Formula  System  Functional  Remark  Hf 4f7/2 core-level binding energy (CLBE, from the surface's pre-adsorption vacuum level, aligned to one measured peak) [eV]
clean (001) face of HfO2 in the monoclinic phase  surface Hf atom (bonded to 4 O, and to Cl of the adsorbate; 0.9 Å below the adsorbate-free surface's top heavy atom) beside reacted SiMe3Cl (split into C3H9Si (on O) and Cl (on Hf)), at a coverage of 0.95/nm²  r²SCAN ΔSCF on r²SCAN+rVV10 geometries  its lab check passed, but had no case like this; the surface is metastable, as it has a lower form; its calibration, in a metal, may not carry over; other products may be lower; less sure for a transition metal in a compound  22.12